Within LAK on r2SCAN geometries, an H atom (of a hydroxyl; nearest O at 0.978 and 1.82 Å; its O has Zn at 1.97 Å (which has 5 O), In at 2.14 Å (6 O)) at interstitial H (charge -1; as a hydroxyl; nearest metals Zn at 2.5 Å, In at 2.7 Å, In at 2.9 Å, Zn at 3.0 Å and In at 3.4 Å) in amorphous InGaZnO4 of low density (5.24 g/cm³) (remark: such values missed their lab check, which had only other elements; a learned potential made the glass; the structure isn't a minimum in HSE06; it may ionize in a larger cell; metals trap two of the electrons, and in HSE06 such forms are almost never as stable as charge +1) is found to have a ²H C_Q of 0.252 MHz and an asymmetry ηQ of the quadrupole coupling tensor of 0.09. An H atom (of a hydroxyl; nearest O at 1.015 and 1.56 Å; its O has Zn at 1.98 Å (which has 3 O), In at 2.21 Å (6 O), In at 2.23 Å (6 O)) at an O vacancy holding two H (charge +2; as one H on metal and a hydroxyl; the missing O was bonded to 1 In, 1 Ga and 1 Zn; nearest metals Zn at 1.7 Å, Ga at 2.0 Å, In at 2.8 Å, Zn at 3.3 Å and Zn at 3.3 Å) in amorphous oxide with a metal composition of In:Ga:Zn = 5:1:6 was studied in HSE06 on r2SCAN geometries (remark: such values missed their lab check, which had only other elements; a learned potential made the glass), where its ²H C_Q equals 0.158 MHz and its asymmetry ηQ of the quadrupole coupling tensor equals 0.04. Within HSE06 on r2SCAN geometries, an H atom (neighbours In at 1.88 Å (which has 4 O), In at 2.17 Å (5 O); nearest O at 2.81 and 2.81 Å) at an O vacancy holding one H (charge +1; as H on metal; the missing O was bonded to 4 In; nearest metals In at 2.2 Å, In at 2.2 Å, In at 2.4 Å, In at 2.6 Å and In at 3.6 Å) in glassy In2O3 (remark: such values missed their lab check, which had only other elements; a learned potential made the glass; includes a lasting rearrangement of the glass) is found to have a ²H C_Q of 0.044 MHz and an asymmetry ηQ of the quadrupole coupling tensor of 0.37. Within HSE06 on r2SCAN geometries, an H atom (neighbours Ga at 1.57 Å (which has 3 O); nearest O at 2.44 and 2.56 Å) at an O vacancy holding one H (charge +1; as H on metal; the missing O was bonded to 4 Ga; nearest metals Ga at 1.8 Å, Ga at 2.1 Å, Ga at 2.2 Å, Ga at 2.3 Å and Ga at 3.4 Å) in glassy Ga2O3 (remark: such values missed their lab check, which had only other elements; a learned potential made the glass) is found to have a ²H C_Q of 0.080 MHz and an asymmetry ηQ of the quadrupole coupling tensor of 0.08.